First-principles data

Formula  Symmetry  System  Theory  Remark  Result
CuAgTeO₄  #82  -  DFT-r2SCAN  doubtful: two programs disagree under PBEsol  unit cell dimension c 5.949 Å; avg. NN distance at the Te site (4 neighbors) 1.865 Å
tetragonal perovskite strontium molybdate(IV)  -  -  DFT-r2SCAN  -  DOS near E_F (about ±0.4 eV) 0.384 states/eV per atom
PtNiLa₂O₆  #14  spins ferromagnetic  DFT-HSE06  -  computed E_g 3.37 eV
CoRu₇  #166  -  DFT-PBEsol  -  ΔH_f 0.44 eV/atom
Pt₇Ta₆  #166  -  DFT-HSE06  -  volume 16.5 Å³/atom
ordered PtS₀.₇₅Se₀.₂₅Te  #156  -  MN12-SX  -  computed E_g 0.00 eV
MnNaRbH₆  #216  on the lattice of KNaMnH6  WC  -  computed E_g 2.21 eV
In₃Sc₄N₇  #107  -  DFT-HSE06  -  computed E_g (direct) 1.434 eV
CuNbS3  R-3  -  G0W0+BSE  -  median optical transition energy E_med 1.604 eV
AgAl₅SeS₇  #160  -  PET-OMat-S (machine-learned potential)  without LO-TO splitting  highest Γ-point phonon frequency 442 cm-1
TaLi₇O₆  #146  -  DFT-r2SCAN  -  median optical transition energy E_med 9.728 eV
CuNi  Pmma  on the lattice of CuPt  DFT-PBEsol  -  net magnetic moment μ 0.17 μ_B/atom